Zn<sub>2</sub>SnS<sub>4</sub> in No. 121; PBEsol+U; hole mass (harmonic mean over directions) 0.520 m_e